Simulation summary

Formula; Case; Method; Remark; Thermochemical threshold energy at 0 K [eV]
gas-phase dissociative electron attachment e⁻ + GaH2(SMe) → GaH2 + SMe⁻; -; CCSD(T)//ωB97X-D3(BJ); not checked against measurements; 1.78
gas-phase reaction e + OsO₂Cl₂ → OsOCl₂ + O⁺ + 2e; -; r2SCAN-D4//ωB97X-D3(BJ); not checked against measurements; 18.84
the gas-phase dissociative ionization e⁻ + SbH2(OEt) → SbH(OEt) + H⁺ + 2 e⁻; -; ωB97M-V//ωB97X-D3(BJ); not checked against measurements; 16.18
the gas-phase dissociative electron attachment e⁻ + GeCl2(OH) → GeCl2⁻ + OH; -; CCSD(T)//ωB97X-D3(BJ); not checked against measurements; 0.79
BFCl⁺ + H + 2e⁻ channel in electron ionization of gaseous BHFCl; -; B2GP-PLYP-D3(BJ)//ωB97X-D3(BJ); not checked against measurements; 12.30
gas-phase DEA channel (CF₃CO)₂O + e⁻ → CF₃CO₂ + CF₃CO⁻; parent molecule: trifluoroacetic anhydride; B2GP-PLYP-D3(BJ)//ωB97X-D3(BJ); not checked against measurements; 2.30
gas-phase dissociative ionization e⁻ + Ru(acac)2(CO) → Ru(acac)2 + CO⁺ + 2 e⁻; acac: acetylacetonato; B2GP-PLYP-D3(BJ)//ωB97X-D3(BJ); not checked against measurements; 16.01
gas-phase dissociative electron attachment e⁻ + Sn(allyl)2 → Sn(allyl) + allyl⁻; -; ωB97M-V//ωB97X-D3(BJ); not checked against measurements; 1.33
C₂H₃⁺ + Cl + 2e⁻ channel in electron ionization of gaseous C₂H₃Cl; parent molecule: chloroethylene; ωB97M-V//ωB97X-D3(BJ); -; 12.52
gas-phase dissociative ionization e⁻ + Al(Me-amd) → Al + Me-amd⁺ (rearranged) + 2 e⁻; Me-amd: N,N'-dimethylacetamidinato; CCSD(T)//ωB97X-D3(BJ); not checked against measurements; 12.65
Si(O)H₂⁺ + H + 2e⁻ channel in electron ionization of gaseous SiH₃O; parent molecule: siloxy radical; r2SCAN-D4//ωB97X-D3(BJ); not checked against measurements; 11.79
gas-phase electron-impact dissociative ionization W(CO)(NH₃) + e⁻ → NH₃⁺ + W(CO) + 2e⁻; -; r2SCAN-D4//ωB97X-D3(BJ); "not checked against measurements; a ground state's spin is unsure"; 10.99
reaction HfCl₄(PH₃)(g) + e⁻ → HfCl₄⁺(g) + PH₃(g) + 2e⁻; -; r2SCAN-D4//ωB97X-D3(BJ); not checked against measurements; 11.59
gas-phase dissociative ionization e⁻ + HfI(NMe2) → Hf(NMe2) + I⁺ + 2 e⁻; -; ωB97M-V//ωB97X-D3(BJ); "not checked against measurements; includes a large, rough spin-orbit shift"; 13.90
the gas-phase dissociative ionization e⁻ + Fe(CO)5 → Fe(CO)4⁺ + CO + 2 e⁻; -; PBE0-D3(BJ)//ωB97X-D3(BJ); "the double hybrid and the other functionals disagree; a ground state's spin is unsure"; 8.87
the gas-phase dissociative electron attachment e⁻ + PtO3 → PtO2 + O⁻; -; ωB97M-V//ωB97X-D3(BJ); not checked against measurements; 0.87